Relaxed structures from a DFT study of COOH adsorbed on Mo(110) precovered with 1.7 (CH3)3CN per nm²

They can include metastable forms and reference structures, such as a clean host or a free molecule. Learned potentials proposed many of the starting structures, and made any amorphous part.

A slab (C13H28Mo100N3O2), relaxed in rev-vdW-DF2 with the first 50 atoms held:
146
Lattice="13.6343 0 0 -4.5448 12.8545 0 0 0 25" pbc="T T F"
Mo 0 0 6
Mo 2.727 0 6
Mo 5.454 0 6
Mo 8.181 0 6
Mo 10.907 0 6
Mo -0.909 2.571 6
Mo 1.818 2.571 6
Mo 4.545 2.571 6
Mo 7.272 2.571 6
Mo 9.998 2.571 6
Mo -1.818 5.142 6
Mo 0.909 5.142 6
Mo 3.636 5.142 6
Mo 6.363 5.142 6
Mo 9.089 5.142 6
Mo -2.727 7.713 6
Mo 0 7.713 6
Mo 2.727 7.713 6
Mo 5.454 7.713 6
Mo 8.181 7.713 6
Mo -3.636 10.284 6
Mo -0.909 10.284 6
Mo 1.818 10.284 6
Mo 4.545 10.284 6
Mo 7.272 10.284 6
Mo 0.909 1.286 8.226
Mo 3.636 1.286 8.226
Mo 6.363 1.286 8.226
Mo 9.089 1.286 8.226
Mo 11.816 1.286 8.226
Mo 0 3.856 8.226
Mo 2.727 3.856 8.226
Mo 5.454 3.856 8.226
Mo 8.181 3.856 8.226
Mo 10.907 3.856 8.226
Mo -0.909 6.427 8.226
Mo 1.818 6.427 8.226
Mo 4.545 6.427 8.226
Mo 7.272 6.427 8.226
Mo 9.999 6.427 8.226
Mo -1.818 8.998 8.226
Mo 0.909 8.998 8.226
Mo 3.636 8.998 8.226
Mo 6.363 8.998 8.226
Mo 9.089 8.998 8.226
Mo -2.727 11.569 8.226
Mo 0 11.569 8.226
Mo 2.727 11.569 8.226
Mo 5.454 11.569 8.226
Mo 8.181 11.569 8.226
Mo -1.796 5.144 10.432
Mo 3.632 5.144 10.393
Mo 0.005 7.711 10.448
Mo -0.929 10.251 10.4
Mo 7.288 10.292 10.43
Mo 3.629 12.838 10.431
Mo 9.077 12.849 10.425
Mo 5.458 0.01 10.453
Mo 10.897 0.001 10.47
Mo -0.899 2.571 10.482
Mo 1.831 2.552 10.482
Mo 4.549 2.567 10.486
Mo 7.292 2.571 10.451
Mo 9.995 2.571 10.477
Mo 0.921 5.139 10.472
Mo 9.097 5.142 10.467
Mo 6.347 5.15 10.46
Mo 2.733 7.709 10.468
Mo 5.449 7.729 10.471
Mo 8.175 7.719 10.472
Mo 10.902 7.699 10.454
Mo -3.636 10.287 10.458
Mo 1.807 10.282 10.456
Mo 4.549 10.281 10.472
Mo -1.813 12.845 10.488
Mo 11.929 1.228 12.605
Mo 6.405 1.259 12.631
Mo -0.085 3.902 12.625
Mo 2.749 3.887 12.642
Mo 5.447 3.913 12.554
Mo 8.148 3.889 12.63
Mo -0.927 6.42 12.587
Mo 1.822 6.412 12.587
Mo 4.519 6.429 12.639
Mo 7.345 6.393 12.606
Mo 10.016 6.43 12.589
Mo -1.8 8.99 12.568
Mo 0.909 9.005 12.59
Mo 9.064 9.007 12.599
Mo 0 11.531 12.632
Mo -2.727 11.565 12.582
Mo 2.758 11.581 12.602
Mo 5.456 11.597 12.584
Mo 8.19 11.555 12.578
Mo 0.936 1.294 12.667
Mo 3.692 1.32 12.727
Mo 9.086 1.295 12.661
Mo 10.903 3.828 12.666
Mo 3.601 9.038 12.66
Mo 6.372 8.986 12.651
N 9.486 2.926 13.939
N 4.974 8.049 13.928
N 2.272 2.289 13.953
C 0.836 12.542 14.296
O 5.163 1.018 14.381
H 0.783 4.1 15.291
H 7.029 7.018 15.344
C 2.164 2.415 15.44
H -0.008 2.493 15.429
C 9.467 2.869 15.433
C 5.078 7.989 15.418
H 1.435 11.104 15.366
H 9.001 0.732 15.494
H 11.344 1.773 15.544
H 3.316 4.264 15.531
H 5.649 5.881 15.481
H 6.617 9.537 15.535
O 1.345 12.075 15.476
H 7.565 1.794 15.565
H 11.525 3.552 15.63
H 7.844 4.316 15.584
H 3.28 6.768 15.636
H 1.349 0.406 15.678
H 4.297 2.782 15.743
H 9.473 5.042 15.666
H 2.985 8.52 15.725
H 4.947 10.155 15.657
C 0.838 3.105 15.777
C 6.037 6.859 15.811
H 3.124 0.493 15.852
C 8.609 1.683 15.896
C 10.899 2.702 15.946
C 5.614 9.328 15.946
C 3.333 3.254 15.977
C 8.867 4.174 15.972
C 3.689 7.721 16.011
C 2.181 1.015 16.07
H 0.733 3.257 16.863
H 6.183 6.827 16.903
H 8.616 1.612 16.995
H 10.917 2.643 17.046
H 5.691 9.304 17.044
H 3.25 3.361 17.07
H 8.817 4.146 17.072
H 3.742 7.676 17.11
H 2.072 1.09 17.163

A slab (C13H28Mo100N3O2), relaxed in rev-vdW-DF2 with the first 50 atoms held:
146
Lattice="13.6343 0 0 -4.5448 12.8545 0 0 0 25" pbc="T T F"
Mo 0 0 6
Mo 2.727 0 6
Mo 5.454 0 6
Mo 8.181 0 6
Mo 10.907 0 6
Mo -0.909 2.571 6
Mo 1.818 2.571 6
Mo 4.545 2.571 6
Mo 7.272 2.571 6
Mo 9.998 2.571 6
Mo -1.818 5.142 6
Mo 0.909 5.142 6
Mo 3.636 5.142 6
Mo 6.363 5.142 6
Mo 9.089 5.142 6
Mo -2.727 7.713 6
Mo 0 7.713 6
Mo 2.727 7.713 6
Mo 5.454 7.713 6
Mo 8.181 7.713 6
Mo -3.636 10.284 6
Mo -0.909 10.284 6
Mo 1.818 10.284 6
Mo 4.545 10.284 6
Mo 7.272 10.284 6
Mo 0.909 1.286 8.226
Mo 3.636 1.286 8.226
Mo 6.363 1.286 8.226
Mo 9.089 1.286 8.226
Mo 11.816 1.286 8.226
Mo 0 3.856 8.226
Mo 2.727 3.856 8.226
Mo 5.454 3.856 8.226
Mo 8.181 3.856 8.226
Mo 10.907 3.856 8.226
Mo -0.909 6.427 8.226
Mo 1.818 6.427 8.226
Mo 4.545 6.427 8.226
Mo 7.272 6.427 8.226
Mo 9.999 6.427 8.226
Mo -1.818 8.998 8.226
Mo 0.909 8.998 8.226
Mo 3.636 8.998 8.226
Mo 6.363 8.998 8.226
Mo 9.089 8.998 8.226
Mo -2.727 11.569 8.226
Mo 0 11.569 8.226
Mo 2.727 11.569 8.226
Mo 5.454 11.569 8.226
Mo 8.181 11.569 8.226
Mo 10.92 0.002 10.447
Mo 4.55 2.568 10.447
Mo 7.271 2.557 10.422
Mo 12.706 2.561 10.43
Mo -2.717 7.705 10.405
Mo 2.705 7.699 10.371
Mo 0.934 12.851 10.426
Mo 0.002 0.001 10.453
Mo 1.812 2.567 10.467
Mo 9.989 2.575 10.477
Mo -1.816 5.142 10.483
Mo 0.909 5.127 10.472
Mo 3.632 5.141 10.46
Mo 6.369 5.137 10.465
Mo 9.078 5.146 10.476
Mo -0.002 7.715 10.488
Mo 5.44 7.718 10.452
Mo 8.184 7.716 10.468
Mo -3.631 10.281 10.471
Mo -0.908 10.291 10.471
Mo 1.825 10.277 10.492
Mo 4.549 10.298 10.46
Mo 7.267 10.29 10.46
Mo 3.649 12.842 10.48
Mo -1.803 12.851 10.469
Mo 0.922 1.276 12.579
Mo 3.65 1.285 12.576
Mo 6.382 1.288 12.564
Mo 11.84 1.291 12.584
Mo 9.098 1.356 12.575
Mo 2.776 3.832 12.642
Mo 11.016 3.82 12.616
Mo 5.46 3.856 12.579
Mo 1.818 6.428 12.641
Mo 4.554 6.426 12.575
Mo -0.996 6.488 12.624
Mo 0.972 8.927 12.63
Mo 3.609 8.932 12.633
Mo -1.837 8.976 12.649
Mo 6.355 9.003 12.605
Mo 9.083 9.017 12.571
Mo 0.022 11.567 12.639
Mo 8.17 11.58 12.603
Mo 0.015 3.864 12.659
Mo 8.189 3.877 12.65
Mo 10.001 6.442 12.657
Mo 7.237 6.473 12.653
Mo -2.743 11.582 12.659
Mo 2.715 11.635 12.672
Mo 5.495 11.55 12.662
N 1.42 4.793 13.928
N 8.595 5.502 13.934
N -1.342 10.6 13.917
C 4.374 9.996 14.294
O 4.128 11.324 14.333
H 0.307 8.961 15.265
H 10.357 4.109 15.447
C 1.382 4.864 15.421
C 8.63 5.438 15.427
H -0.216 6.345 15.397
H 4.975 8.599 15.413
C -1.222 10.511 15.405
H 7.903 3.378 15.525
H 2.309 6.842 15.522
H -2.223 8.575 15.524
O 4.848 9.567 15.5
H 0.964 10.622 15.453
H 0.861 2.756 15.647
H 6.617 4.613 15.6
H -0.778 4.653 15.56
H 3.466 5.484 15.603
H 10.764 5.849 15.555
H -0.596 12.591 15.625
H 2.614 3.079 15.67
H 7.227 7.09 15.655
H 8.936 7.589 15.654
H -3.318 9.976 15.693
H -2.359 12.344 15.741
C 0.156 9.941 15.766
C 7.642 4.373 15.924
C 10.047 5.078 15.882
C 0.004 5.365 15.863
C 2.469 5.826 15.923
C 1.633 3.462 15.995
C 8.237 6.808 15.996
C -2.32 9.589 15.953
C -1.379 11.914 16.007
H 0.245 9.772 16.851
H 7.661 4.317 17.023
H 10.099 4.992 16.979
H -0.039 5.491 16.957
H 2.451 5.88 17.023
H -2.246 9.509 17.049
H 1.615 3.491 17.095
H 8.242 6.784 17.096
H -1.301 11.871 17.105

A slab (C13H28Mo100N3O2), relaxed in rev-vdW-DF2 with the first 50 atoms held:
146
Lattice="13.6343 0 0 -4.5448 12.8545 0 0 0 25" pbc="T T F"
Mo 0 0 6
Mo 2.727 0 6
Mo 5.454 0 6
Mo 8.181 0 6
Mo 10.907 0 6
Mo -0.909 2.571 6
Mo 1.818 2.571 6
Mo 4.545 2.571 6
Mo 7.272 2.571 6
Mo 9.998 2.571 6
Mo -1.818 5.142 6
Mo 0.909 5.142 6
Mo 3.636 5.142 6
Mo 6.363 5.142 6
Mo 9.089 5.142 6
Mo -2.727 7.713 6
Mo 0 7.713 6
Mo 2.727 7.713 6
Mo 5.454 7.713 6
Mo 8.181 7.713 6
Mo -3.636 10.284 6
Mo -0.909 10.284 6
Mo 1.818 10.284 6
Mo 4.545 10.284 6
Mo 7.272 10.284 6
Mo 0.909 1.286 8.226
Mo 3.636 1.286 8.226
Mo 6.363 1.286 8.226
Mo 9.089 1.286 8.226
Mo 11.816 1.286 8.226
Mo 0 3.856 8.226
Mo 2.727 3.856 8.226
Mo 5.454 3.856 8.226
Mo 8.181 3.856 8.226
Mo 10.907 3.856 8.226
Mo -0.909 6.427 8.226
Mo 1.818 6.427 8.226
Mo 4.545 6.427 8.226
Mo 7.272 6.427 8.226
Mo 9.999 6.427 8.226
Mo -1.818 8.998 8.226
Mo 0.909 8.998 8.226
Mo 3.636 8.998 8.226
Mo 6.363 8.998 8.226
Mo 9.089 8.998 8.226
Mo -2.727 11.569 8.226
Mo 0 11.569 8.226
Mo 2.727 11.569 8.226
Mo 5.454 11.569 8.226
Mo 8.181 11.569 8.226
Mo -1.795 5.145 10.431
Mo 3.634 5.144 10.391
Mo 0.005 7.712 10.448
Mo -0.928 10.252 10.401
Mo 7.287 10.291 10.429
Mo 3.627 12.837 10.428
Mo 9.076 12.848 10.422
Mo 5.456 0.011 10.458
Mo 10.896 0.001 10.468
Mo -0.9 2.569 10.483
Mo 1.83 2.553 10.48
Mo 4.549 2.567 10.488
Mo 7.292 2.569 10.453
Mo 9.997 2.574 10.473
Mo 0.921 5.138 10.471
Mo 6.349 5.148 10.463
Mo 9.096 5.142 10.467
Mo 2.733 7.709 10.469
Mo 5.45 7.729 10.471
Mo 8.175 7.718 10.473
Mo 10.902 7.701 10.453
Mo -3.635 10.287 10.458
Mo 1.806 10.282 10.457
Mo 4.549 10.283 10.474
Mo -1.813 12.845 10.489
Mo 11.928 1.227 12.609
Mo 6.407 1.257 12.638
Mo -0.081 3.901 12.633
Mo 2.75 3.892 12.639
Mo 5.45 3.912 12.553
Mo 8.161 3.893 12.638
Mo -0.924 6.422 12.581
Mo 1.824 6.413 12.587
Mo 4.521 6.429 12.637
Mo 7.348 6.389 12.614
Mo 10.015 6.434 12.588
Mo -1.798 8.993 12.568
Mo 0.909 9.009 12.59
Mo 9.065 9.008 12.6
Mo 0.001 11.538 12.638
Mo -2.727 11.567 12.581
Mo 2.76 11.582 12.604
Mo 5.453 11.598 12.581
Mo 8.187 11.554 12.573
Mo 0.93 1.289 12.662
Mo 3.683 1.33 12.732
Mo 9.079 1.299 12.653
Mo 10.916 3.827 12.656
Mo 3.604 9.039 12.663
Mo 6.375 8.984 12.652
N 9.506 2.912 13.936
N 4.979 8.044 13.928
N 2.238 2.308 13.951
C 0.802 12.561 14.311
O 5.149 1.038 14.386
H 0.741 4.14 15.254
H 7.014 6.961 15.34
H 11.336 1.608 15.437
C 2.102 2.44 15.435
H -0.077 2.546 15.405
C 9.562 2.88 15.428
C 5.084 7.978 15.418
H 1.385 11.123 15.388
H 11.313 4.186 15.539
H 3.27 4.278 15.539
H 5.609 5.856 15.479
H 6.658 9.492 15.534
O 1.296 12.094 15.496
H 9.797 0.711 15.557
H 7.596 1.946 15.65
H 7.564 3.73 15.637
H 9.752 5.046 15.628
H 3.261 6.797 15.637
H 1.268 0.439 15.667
H 3.005 8.555 15.729
H 5.002 10.145 15.662
H 4.233 2.787 15.768
C 0.778 3.149 15.752
C 6.019 6.825 15.809
H 3.04 0.514 15.866
C 10.322 1.626 15.877
C 10.286 4.134 15.94
C 5.652 9.303 15.947
C 8.131 2.849 15.983
C 3.271 3.27 15.988
C 3.691 7.74 16.013
C 2.098 1.042 16.069
H 0.666 3.317 16.834
H 6.165 6.79 16.9
H 10.426 1.602 16.974
H 10.346 4.121 17.039
H 5.731 9.275 17.045
H 8.149 2.859 17.084
H 3.174 3.38 17.079
H 3.745 7.692 17.111
H 1.974 1.121 17.16

A slab (C13H28Mo100N3O2), relaxed in rev-vdW-DF2 with the first 50 atoms held:
146
Lattice="13.6343 0 0 -4.5448 12.8545 0 0 0 25" pbc="T T F"
Mo 0 0 6
Mo 2.727 0 6
Mo 5.454 0 6
Mo 8.181 0 6
Mo 10.907 0 6
Mo -0.909 2.571 6
Mo 1.818 2.571 6
Mo 4.545 2.571 6
Mo 7.272 2.571 6
Mo 9.998 2.571 6
Mo -1.818 5.142 6
Mo 0.909 5.142 6
Mo 3.636 5.142 6
Mo 6.363 5.142 6
Mo 9.089 5.142 6
Mo -2.727 7.713 6
Mo 0 7.713 6
Mo 2.727 7.713 6
Mo 5.454 7.713 6
Mo 8.181 7.713 6
Mo -3.636 10.284 6
Mo -0.909 10.284 6
Mo 1.818 10.284 6
Mo 4.545 10.284 6
Mo 7.272 10.284 6
Mo 0.909 1.286 8.226
Mo 3.636 1.286 8.226
Mo 6.363 1.286 8.226
Mo 9.089 1.286 8.226
Mo 11.816 1.286 8.226
Mo 0 3.856 8.226
Mo 2.727 3.856 8.226
Mo 5.454 3.856 8.226
Mo 8.181 3.856 8.226
Mo 10.907 3.856 8.226
Mo -0.909 6.427 8.226
Mo 1.818 6.427 8.226
Mo 4.545 6.427 8.226
Mo 7.272 6.427 8.226
Mo 9.999 6.427 8.226
Mo -1.818 8.998 8.226
Mo 0.909 8.998 8.226
Mo 3.636 8.998 8.226
Mo 6.363 8.998 8.226
Mo 9.089 8.998 8.226
Mo -2.727 11.569 8.226
Mo 0 11.569 8.226
Mo 2.727 11.569 8.226
Mo 5.454 11.569 8.226
Mo 8.181 11.569 8.226
Mo 2.72 0.01 10.407
Mo 0.921 5.139 10.424
Mo 6.361 5.161 10.424
Mo -0.002 7.713 10.45
Mo 2.704 7.683 10.396
Mo 8.159 7.712 10.43
Mo 6.377 12.843 10.412
Mo 0.003 0.001 10.486
Mo 1.82 2.57 10.483
Mo 4.553 2.571 10.472
Mo 7.262 2.581 10.463
Mo 10.001 2.568 10.467
Mo 12.72 2.575 10.477
Mo -1.81 5.143 10.468
Mo 3.644 5.136 10.464
Mo 9.082 5.15 10.452
Mo 5.441 7.719 10.468
Mo 10.897 7.717 10.468
Mo -3.633 10.277 10.474
Mo -0.911 10.293 10.468
Mo 1.832 10.272 10.477
Mo 4.541 10.292 10.457
Mo 7.269 10.282 10.475
Mo 0.91 12.845 10.471
Mo 3.647 12.844 10.469
Mo 1.006 1.221 12.626
Mo 9.09 1.343 12.555
Mo 2.637 3.905 12.608
Mo 5.45 3.85 12.644
Mo 8.172 3.876 12.581
Mo -0.913 6.435 12.58
Mo 1.799 6.43 12.565
Mo 4.549 6.424 12.585
Mo 7.256 6.439 12.574
Mo 9.995 6.427 12.579
Mo 0.909 8.995 12.6
Mo 3.614 8.953 12.632
Mo 6.391 9.006 12.62
Mo 9.079 9.016 12.639
Mo 0.015 11.555 12.572
Mo 8.099 11.644 12.626
Mo 3.629 1.274 12.656
Mo 6.4 1.25 12.65
Mo 11.824 1.295 12.652
Mo -0.007 3.847 12.656
Mo 10.869 3.89 12.654
Mo -1.788 8.976 12.655
Mo -2.714 11.578 12.654
Mo 2.741 11.626 12.681
Mo 5.506 11.58 12.656
N 5.048 2.237 13.925
N 12.233 2.93 13.935
N -3.164 9.949 13.925
C 4.464 9.99 14.273
O 4.165 11.312 14.327
H 0.338 1.465 15.377
C 4.971 2.293 15.417
C 12.282 2.843 15.426
H 3.159 3.506 15.38
H 5.124 8.611 15.389
C -3.285 9.976 15.416
H 8.289 10.703 15.355
H 11.472 0.81 15.491
H 3.254 0.953 15.531
H 4.666 4.456 15.518
H 9.009 8.25 15.51
O 5 9.581 15.463
H -4.106 11.994 15.482
H 4.837 0.128 15.641
H 10.239 2.095 15.609
H 0.798 3.182 15.575
H 6.907 3.278 15.629
H 10.741 7.839 15.636
H -1.653 11.4 15.646
H 6.985 1.497 15.683
H 10.944 4.545 15.698
H -0.96 4.976 15.68
H -1.144 9.695 15.739
C 4.166 3.528 15.839
C 9.258 10.979 15.815
C 4.277 1.028 15.939
C 11.258 1.808 15.914
C 0.056 2.42 15.862
C 9.977 8.577 15.928
C 6.392 2.374 15.991
C 11.948 4.219 16.018
C -1.941 10.404 16.018
H 4.038 3.558 16.932
H 9.117 10.996 16.907
H 4.209 1.05 17.039
H 11.285 1.726 17.012
H 0.104 2.275 16.953
H 9.894 8.583 17.026
H 6.358 2.402 17.091
H 11.966 4.177 17.118
H -2.006 10.444 17.117
